Simulation summary

With r2SCAN+rVV10, we obtain for the short-circuited Pt/PbZr0.5Ti0.5O3/Pt heterostructure (tetragonal P4mm film, all layers (001)-oriented) (16 cation planes thick, ending in (Zr,Ti)O2 below and PbO above, ordered alloy, fcc Pt strained to fit the film, abrupt single-domain model, polarized away from the top interface, planes counted from the interface that the polarization points away from) (remark: not checked against measurements) an electronic density of states D(EF) in cation layer 1 of 0.17 per eV per cation, an electronic density of states D(EF) in cation layer 2 of 0.025 per eV per cation, an electronic density of states D(EF) in cation layer 3 of 0.0067 per eV per cation, an electronic density of states D(EF) in cation layer 4 of 0.0011 per eV per cation, an electronic density of states D(EF) in cation layer 5 of 0.00024 per eV per cation and an electronic density of states D(EF) in cation layer 6 of 4.3e-05 per eV per cation. With HSE06, we obtain for the Sc–vacancy complex (Sc_Al–V_N) in wurtzite aluminium nitride (charge +2, spin 1/2, about Cs symmetry, nucleus: N with 4 Al at 1.84 to 1.93 Å, 3.55 Å from the atom with the most spin, mean of 2 alike) an integrated p spin density inside the atomic PAW sphere of 0.013 electrons. Calculations on Si2Cl6* → 2 SiCl3* on Si-terminated TaSi2(10-12) with 11.8 nm⁻² of preadsorbed Si (supercell area of 1.53 nm²) with harmonic transition-state theory on rev-vdW-DF2 (remark: this method missed its lab check on clean surfaces' barriers; may be too fast, as any rise to the separated fragments isn't counted) yield a log10 k_fwd (s⁻¹) at 200 °C of -2.6, a log10 k_fwd (s⁻¹) at 300 °C of 0.1, a log10 k_fwd (s⁻¹) at 400 °C of 2.0 and a log10 γ at 300 °C, γ = reaction probability per gas-surface collision of -11.4. Calculations on an adatom of Pd on free-standing monolayer 1T-ZrS2 with r2SCAN+rVV10 (remark: depends on the cell's size; such values missed their lab check) yield an ε(+2/+1) − Ev of -0.29 eV, an Ec − ε(+2/+1) of 1.82 eV and a vacuum-referenced (+2/+1) charge transition level of -7.09 eV. Calculations on Sn on Ga's site with added F near the interface of amorphous HfO2 on amorphous InGaZnO4 (1.1 Å into the amorphous InGaZnO4 from interface 1) with r2SCAN (remark: one site in one model; a lower state of another sort isn't counted; includes a wider rearrangement of the stack; not checked against measurements) yield an Eb(F) at constant q = +1 (vs. free F atom, Eb > 0 means bound) of 2.90 eV, an energy released on binding a free F atom, with the Fermi level at mid-gap of amorphous InGaZnO4 of 2.90 eV and an E_bind of F (isolated-atom reference, positive = stable against loss of the atom), EF at the amorphous InGaZnO4 CBM of 3.63 eV. With HSE06 on r2SCAN geometries, we obtain for a Ga atom (bonded to 5 O at 1.86 to 1.96 Å) in indium gallium oxide (amorphous, 1 In per 2 Ga) (quenched structure 8, no defects) (remark: such values missed their lab check; a learned potential made the glass) a ⁷¹Ga QCC (C_Q) of 17.3 MHz. With binary-encounter-Bethe (BEB) theory on G0W0 levels//ωB97X-D3(BJ), we obtain for gaseous SeMe(CF3) (name: methyl(trifluoromethyl)selenium) (remark: not checked against measurements) a peak position of the electron-impact ionization cross section of 88 eV. With LAK on r2SCAN geometries, we obtain for P-4m2 InAlP2 doped with 1.4×10^21 cm^-3 Se on P sites (6.25% substitution) (ordered alloy, neutral dopants in a periodic supercell, undoped r2SCAN lattice parameters, without SOC) (remark: not checked against measurements; the sampled k-points may miss some valleys) a penetration of the Fermi level into the conduction band of 0.353 eV. Calculations on an O atom (bonded to 1 In and 2 Ga; 3.10 Å from the defect) at interstitial H (charge -1; as a hydroxyl; nearest metals In at 2.3 Å, Ga at 2.5 Å, Ga at 2.6 Å, Ga at 2.7 Å and Zn at 3.0 Å) in amorphous indium gallium zinc oxide with an atomic ratio of In:Ga:Zn = 2:3:1 with HSE06 on r2SCAN geometries (remark: such values missed their lab check; a learned potential made the glass; metals trap two of the electrons, and in HSE06 such forms are almost never as stable as charge +1; includes a lasting rearrangement of the glass) yield a ¹⁷O quadrupolar coupling constant C_Q of 5.94 MHz. Calculations on an O atom (bonded to C, and to In of the surface; accepting an H bond from O) of intact adsorbed acetylacetone (enol) on bare (111) slab of bixbyite-phase In2O3 (at a coverage of 0.56/nm²) with PBEsol ΔSCF on r2SCAN+rVV10 geometries (remark: at best metastable, as a reacted form is lower) yield a BE(O 1s) relative to E_vac of the surface prior to adsorption (single-line experimental calibration) of 536.32 eV and a binding energy offset of the oxygen 1s photoemission peak from the substrate's own peak of 1.21 eV. With rev-vdW-DF2, we obtain for a parallel bilayer of CdI2-type ZnCl2 in AbC CaB stacking (stacking listed bottom to top, anions in uppercase) (remark: not checked against measurements) an interlayer sliding energy measured from the AbC AbC registry of 46.00 meV per unit cell and an interlayer separation measured between the facing planes of atoms of 3.590 Å. Calculations on an Ag atom occupying a Mg lattice site (Ag_Mg) in cubic magnesia in Fm-3m (charge +2, spin 1/2, about D4h symmetry, nucleus: O with 1 Ag at 2.02 Å and 5 Mg at 2.15 to 2.27 Å, 2.02 Å from the atom with the most spin, mean of 4 alike) with PBEsol on HSE06 geometries yield a ¹⁷O isotropic hyperfine coupling constant of -9.03 MHz, a ¹⁷O anisotropic hfi parameter (A∥ − a)/2 of -6.46 MHz, an e²qQ/h for ¹⁷O of -7.96 MHz and a net spin within the atom's Voronoi cell of 0.036 electrons. Calculations on the reaction SiH4* + I* → SiH3* + HI* on Si/Ti-terminated Ti5Si3(0001) with r2SCAN+rVV10//rev-vdW-DF2 (remark: the same calculation in rev-vdW-DF2 missed its lab check; run without spin, with rev-vdW-DF2's change with spin added; the program warned about an electronic state; a much lower path may exist; the path's real top is probably higher; only an estimate, as no saddle converged) yield a reaction barrier referenced to the separately adsorbed reactants of 3.38 eV. With HSE06, we obtain for a near-interfacial As vacancy in the HfO2/InAs(001) heterostructure (In-terminated substrate) (distance into InAs from interface 1 of 8.1 Å, interface 1 being the upper (001) face of InAs with cation termination, against HfO2, neighbours 4 In) (remark: one site in one model) a net magnetic moment (spin only) in charge state +2 of 1 μ_B, a shortest In-In distance across the vacancy in charge state +2 of 4.47 Å and a peak single-atom spin from Hirshfeld population analysis, on In, in the +2 charge state of 0.37 μ_B. With PBEsol, we obtain for the band of the bend of OH bonded to Ga (one mode per cell) at the reacting site before the step O-H* + O-Si(SiCl3)Cl2* → (O)2Si(SiCl3)Cl* + HCl (earlier: Si2Cl6 binds at O-H and loses Cl as HCl; SiCl3 = trichlorosilyl) on amorphous InGaZnO4 with 6.9 OH/nm² (1.2 nm² surface cell) (remark: not checked against measurements; one small patch, and a learned potential made the glass) a surface-normal component of the infrared intensity per cell of 9.9 km/mol. Calculations on C on Si's site with added H near the interface of Si3N4 on Si(001) (3.8 Å into the Si from interface 1) with HSE06 (remark: one site in one model; one charge is only metastable; this method missed its lab check) yield a thermodynamic charge-state transition energy (+1/0) from the top of the silicon valence band of 1.24 eV, a thermodynamic charge-state transition energy (+1/-1) from the top of the silicon valence band of 1.23 eV and a thermodynamic charge-state transition energy (0/-1) from the top of the silicon valence band of 1.21 eV. Calculations on BAs (F-43m) with Mg on 6.25% of the B sites (2.3×10²¹ cm⁻³) (periodic array of neutral dopants, at the undoped r2SCAN lattice, no spin-orbit coupling) with TASK on r2SCAN geometries (remark: not checked against measurements; the Fermi level is uncertain) yield a depth of the Fermi level below the VBM of 0.535 eV and a CBM position above EF of 1.879 eV. Calculations on W on Ge's site in zinc-blende GeSi in F-43m (ordered model, charge -2, no free-carrier scattering, 1e20 defects/cm³) with r2SCAN + T-matrix and Boltzmann transport (remark: this method missed its lab check on dopants that give free carriers; the real, disordered material conducts heat much less well) yield an average mass-only phonon-defect scattering rate at 0.5 THz of 0.024 ns⁻¹, an average mass-only phonon-defect scattering rate at 1 THz of 0.50 ns⁻¹, an average mass-only phonon-defect scattering rate at 1.5 THz of 4.5 ns⁻¹, an average mass-only phonon-defect scattering rate at 2 THz of 53 ns⁻¹, an average mass-only phonon-defect scattering rate at 3 THz of 56 ns⁻¹ and an average mass-only phonon-defect scattering rate at 4 THz of 36 ns⁻¹. With optB88-vdW//rev-vdW-DF2, we obtain for the elementary step MoBr4(ads) + Si(ads) → MoBr3(ads) + SiBr(ads) on the Si-terminated (110) surface of Mo5Si3 (remark: this method puts whole depositions too far uphill) a reaction energy with each species adsorbed separately of -1.90 eV. With r2SCAN+rVV10, we obtain for the reaction Si-CH3 + H2S → Si-SH + CH4 of one molecule with one Si-CH3 bond in porous organosilicate glass (SiCOH) with two methyl groups to three Si (modelled as Si27C18O45H54) (at one 1.84 Å bond picked for a low transition state, with the attacked Si bonded to 3 O and 1 C, and the leaving C to 3 H and 1 Si at angles of 111°, 111° and 111° to the bond, before the molecule comes) (remark: the glass is a bond-switching model) a net Bader charge of the silicon atom under attack of 3.16 e and a partial charge (Bader) on the leaving C of -0.73 e. With HSE06, we obtain for the Au–Sn complex (Au_Si–Sn_Si) in diamond cubic elemental silicon (charge 0, spin 1/2, about Cs symmetry, nucleus: Si with 4 Si at 2.35 to 2.37 Å, 2.36 Å from the atom with the most spin, mean of 2 alike) (remark: the isotropic part lacks core polarization) a Fermi-contact hyperfine coupling a for silicon-29 of -13.4 MHz and an A_dip(²⁹Si) (A∥ = A_iso + 2A_dip) of -3.98 MHz. With r2SCAN+rVV10, we obtain for initially clean m-ZrO2(001) with 16.8 HF/nm² adsorbed (rearranged structure) (1.07 nm² supercell) (remark: a rebuilt layer, which a real surface needn't reach) a vacuum level shift relative to the unmodified surface, referenced to the electrostatic potential deep in the slab of -0.13 eV. Calculations on an O atom (bonded to 1 In, 1 Ga and 1 Zn; 3.99 Å from the defect) at an O vacancy with one H 2.3 Å away (charge -1; as H on metal; the missing O was bonded to 1 In and 2 Ga; the metals nearest to the vacant site are Ga at 1.7 Å, In at 1.7 Å, Ga at 2.2 Å, Zn at 3.2 Å and In at 3.2 Å) in amorphous indium gallium zinc oxide with an atomic ratio of In:Ga:Zn = 2:1:1 with r2SCAN (remark: not checked against measurements; a learned potential made the glass; it may ionize in a larger cell; metals trap two of the electrons, and in HSE06 such forms are almost never as stable as charge +1; without the cell's charged background, about 0.2 eV higher per unit of positive charge; with the core hole its sign may differ) yield an O 1s XPS binding energy shift (initial-state approximation) referenced to the mean of all O sites in the defect-free film of -0.10 eV and a ΔEB(O 1s, initial state) with respect to the same site in the defect-free cell of -0.06 eV. With PBE0-D3(BJ)//ωB97X-D3(BJ), we obtain for the reactant complex of the gas-phase ligand exchange WOF4 + SiCl(CH3)3 → WOClF3 + SiF(CH3)3 (singlet) (remark: not checked against measurements) a H(298 K) − ΣH(free reactants, 298 K) of -41.3 kJ/mol. Calculations on an O atom (bonded to 1 Ga and 3 Zn at 1.89 to 2.46 Å) in amorphous indium gallium zinc oxide with an atomic ratio of In:Ga:Zn = 1:3:6 (quenched structure 6, no defects) with HSE06 on r2SCAN geometries (remark: such values missed their lab check; a learned potential made the glass) yield a ¹⁷O quadrupolar coupling constant C_Q of -4.45 MHz. Calculations on the ligand transfer Cl* + Htfac → tfac* + HCl (tfac = trifluoroacetylacetonate), which hands tfac to a top Hf atom (originally bonded to 4 O and 3 Cl) on m-HfO2(-111) chlorinated to 9.2 Cl per nm² (1.31 nm² supercell) with ωB97M-V//r2SCAN+rVV10 (remark: not checked against measurements; includes the strain of a crowded layer) yield a pre-reaction adsorption energy, negative for a bound state of -0.62 eV. Calculations on the aqueous cleavage of the Ge-Si bond of GeH3-SiH3 (a cluster model of SiGe) by water (helped by H3PO4) (3 further explicit waters, etchant at 1 mol/L, direct path with no adduct) with ωB97M-V/C-PCM//B3LYP-D4 (remark: this method missed its lab check) yield a Gibbs free energy of the reactant complex relative to the separated reactants at 25 °C of 39.1 kJ/mol, a ΔG‡ relative to separated reactants (Ge–O forming, Ge–Si breaking, 2 H transfers, 25 °C) of 203.8 kJ/mol and a Gibbs free energy of the product complex relative to the separated reactants at 25 °C of 35.5 kJ/mol. Calculations on F on C's site next to vanadium (V, which isn't a vacancy) on Si's site in 4H-SiC in P63mc (4H polytype, charge +1, spin 3/2, on the hexagonal site of C and the quasi-cubic site of Si, about C1 symmetry, nucleus: V with 3 C at 2.00 to 2.04 Å and 1 F at 2.05 Å, part of the defect and with the most spin) with r2SCAN on HSE06 geometries (remark: not checked against measurements; this charge is never the stable one; a state with opposed spins is lower; the ground state is unsure; the sign means little, as η is near 1) yield a quadrupole coupling constant e²qQ/h for ⁵¹V of -5.58 MHz. With LAK on r2SCAN geometries, we obtain for BP (F-43m) with Mg on 3.12% of the B sites (1.3×10²¹ cm⁻³) (periodic array of neutral dopants, at the undoped r2SCAN lattice, no spin-orbit coupling) (remark: not checked against measurements; its carriers are neither clearly free nor bound) a CBM shift upon doping, with host-core alignment of 0.086 eV, an unfolded spectral weight of the conduction band minimum of 93 % and a Mg character of the CBM of 0.7 %. With transition-state theory on RPBE//r2SCAN+rVV10, we obtain for the reaction N2H4(g) + C2H5* → N2H3* + C2H6(g) (exchange with a surface group; the molecule's H atom bonds to the surface group's C atom, and the rest of the molecule stays on the surface) at a surface Ga atom on otherwise bare GaN(10-10) (H bonded to a neighbouring N, A = 1.32 nm² per cell) (remark: not checked against measurements) a common logarithm of the barrier-crossing frequency per free site, in s⁻¹, from the gas at 1 Torr and 700 °C of -1.7, a common logarithm of the barrier-crossing frequency per free site, in s⁻¹, from the gas at 1 Torr and 900 °C of -1.1, a common logarithm of the barrier-crossing frequency per free site, in s⁻¹, from the gas at 1 Torr and 1100 °C of -0.7, a base-10 logarithm of the rate constant (s⁻¹) at 700 °C, with the adsorbed state as the initial state of 4.7, a base-10 logarithm of the rate constant (s⁻¹) at 900 °C, with the adsorbed state as the initial state of 6.2 and a base-10 logarithm of the rate constant (s⁻¹) at 1100 °C, with the adsorbed state as the initial state of 7.3. With r2SCAN+rVV10, we obtain for Hf(NMe2)4 on bare IrO2(110) (coverage 0.83 per nm², reacted: split into HfC8H23N4 (on Ir and O) and H (on Ir), 1 C-H bond opened) (remark: the thin slab distorts) a nonlocal dispersion contribution to the adsorption energy of -1.44 eV. Calculations on Zr on Y's site next to interstitial H in cubic Y2O3 in Ia-3 (charge 0, C1 symmetry, local vibrational mode: the highest of 3) with r2SCAN yield a H→D isotope shift of the defect's harmonic vibrational frequency of -331.4 cm-1 and a harmonic H/D frequency ratio with the defect's H replaced by D of 1.396.